Compound, Symmetry, Theory, Result
Ta-Ru-Co compound TaRuCo, "P6₃/mmc, hexagonal", DFT-r2SCAN, density of states within about 0.2 eV of the Fermi energy 0.597 states/eV per atom; Hill shear modulus 115.6 GPa; E_Hill 304.8 GPa; elastic modulus C11 486.4 GPa; elastic modulus C12 199.6 GPa; elastic modulus C13 163.6 GPa
Mg-Ag-Zn compound Mg₃Ag₃Zn₂, "Immm, orthorhombic", vdW-DF-C09, density of states within about 0.2 eV of the Fermi energy 0.221 states/eV per atom